DFT results

tetragonal CrMn3Co4 (I4/mmm) by r2SCAN -> states at the Fermi level 0.49 per eV per atom
Cs2(HTe)(SeH) (Pm) by r2SCAN+rVV10 shifted to the HSE06 gap -> refractive index at long wavelengths 1.82, electronic permittivity 3.30, refractive index at 589 nm 1.88, birefringence at long wavelengths 0.002, birefringence at 589 nm 0.017, Abbe number 17
monoclinic Tb4Fe3B6 (C2/m) by r2SCAN -> mean Bader basin volume (Tb) 18.4 Å³, mean Bader basin volume (Fe) 18.5 Å³, mean Bader basin volume (B) 8.6 Å³
monoclinic Rb3K2AtO6 (C2/m) by r2SCAN -> mean Bader charge (Rb) 0.84 e, mean Bader charge (K) 0.83 e, mean Bader charge (At) 3.21 e, mean Bader charge (O) -1.23 e
monoclinic Ag7Te2Se2 (Cm) by r2SCAN -> calculated band gap 0.0 eV
monoclinic FeSi2O6 (C2/c) by HSE06 -> sizes of the largest moments within atomic spheres (Fe) 3.34 μB
orthorhombic Zr2Ir3Si4 (Cmce) by r2SCAN -> energy of formation -1.0 eV per atom
Ca3Zn4In2 (C2/m) by r2SCAN -> interband ε2 (3 eV) 6.3, interband ε2 (5 eV) 4.7
orthorhombic C2H5N2Cl (Cmc2_1) by r2SCAN+rVV10 -> mean Bader charge (C) 0.69 e, mean Bader charge (H) 0.36 e, mean Bader charge (N) -1.22 e, mean Bader charge (Cl) -0.76 e
monoclinic La4SiSbS2 (P2/m) by r2SCAN+rVV10 -> electrons per atom (filled shells, La 5d) 2.0, band centre from the Fermi level (filled shells, La 5d) -2.67 eV, electrons per atom (filled shells, La 4f) 0.2, band centre from the Fermi level (filled shells, La 4f) -1.98 eV, electrons per atom (filled shells, Si 3p) 3.0, band centre from the Fermi level (filled shells, Si 3p) -1.19 eV
orthorhombic Sc6Ni18Si11 (Immm) by r2SCAN -> mean Bader charge (Sc) 1.58 e, mean Bader charge (Ni) -0.56 e, mean Bader charge (Si) 0.05 e
BaSrHg4 (P6/mmm) by r2SCAN -> states at the Fermi level per eV per atom of its element (Ba 5d) 1.03, states at the Fermi level per eV per atom of its element (Sr 4d) 1.02, states at the Fermi level per eV per atom of its element (Hg 5d) 0.009
antifluorite Li2Se by HSE06 -> calculated band gap 3.8 eV
trigonal NaCaRuCl6 (P-31c) by r2SCAN+rVV10 -> volume 24 Å³ per atom
AlAsS4 (P-42c) by HSE06 -> calculated least direct gap 3.17 eV, calculated band gap with spin-orbit coupling 3.08 eV
tetragonal Ca2AgGa7 (P4mm) by r2SCAN -> permittivity at 633 nm (ε1) -2.6, permittivity at 633 nm (ε2) 31
monoclinic Zn2(O2)F4 (C2/m) by HSE06 -> sizes of the largest moments within atomic spheres (O) 0.57 μB
NbPt6Cu5 (Cmmm) by r2SCAN -> nearest neighbours (Pt–Cu) 2.65 Å, nearest neighbours (Nb–Pt) 2.66 Å
YInAl2 (P4/mmm) by r2SCAN -> mean Bader charge (Y) 1.34 e, mean Bader charge (In) -0.75 e, mean Bader charge (Al) -0.29 e
Pa6P2Te3S (C2/m) by r2SCAN+rVV10 -> resistivity times mean free path along worst axis 25.3 ×10⁻¹⁶ Ω m²
MgZrAuIn (Pmmm) by r2SCAN -> volume 20 Å³ per atom
trigonal CaHfCl6 (P-31c) by r2SCAN+rVV10 -> mean Bader charge (Ca) 1.59 e, mean Bader charge (Hf) 2.50 e, mean Bader charge (Cl) -0.68 e
tetragonal Sr2Pd4Ga3Bi (P-4m2) by r2SCAN -> bulk modulus 83 GPa
hexagonal Sc3Rh3Ge2As (P-62m) by r2SCAN -> nearest neighbours (Rh–As) 2.53 Å, nearest neighbours (Rh–Ge) 2.55 Å, nearest neighbours (Sc–As) 2.78 Å